Computed values

- surface-bound N(CH3)2 on the mixed Ru/Si-terminated (110) plane of RuSi with the CsCl crystal structure, 0.97 nm² cell: rev-vdW-DF2 (remark: not checked against measurements; at best metastable in rev-vdW-DF2; a forced packing, past saturation) adlayer energy of formation normalized per adsorbate, 8.2 adsorbates per nm², reference gases CH4, NH3 and H2 4.20 eV
- atomic Cl adlayer on Si/Ti-terminated Ti5Si3(0001), 1.44 nm² cell: optB88-vdW//rev-vdW-DF2 (remark: not checked against measurements; its magnetic state may differ from rev-vdW-DF2's; the program warned about an electronic state) average formation energy per adsorbate with respect to Cl2 gas, 2.8 adsorbates/nm² -3.31 eV, average formation energy per adsorbate with respect to Cl2 gas, 11.1 adsorbates/nm² -2.01 eV
- an adlayer of atomic F on Si-terminated IrSi(011) (axes b < a < c), 1.57 nm² cell: optB88-vdW//rev-vdW-DF2 (remark: not checked against measurements; the surface itself rearranges; lies above a mixture of thinner and denser layers in rev-vdW-DF2; may be far too high, as forms that rebuild the surface were set aside) average formation energy per adsorbate with respect to F2 gas, 10.2 adsorbates/nm² -3.67 eV
- HfSi(210) slab (bulk axes b < c < a) with a layer of Br adatoms on its Si-terminated surface, 1.07 nm² cell: RPBE//rev-vdW-DF2 (remark: not checked against measurements) average formation energy per adsorbate with respect to Br2 gas, 7.5 adsorbates/nm² -1.37 eV, average formation energy per adsorbate with respect to Br2 gas, 8.4 adsorbates/nm² -1.22 eV, average formation energy per adsorbate with respect to Br2 gas, 9.4 adsorbates/nm² -1.03 eV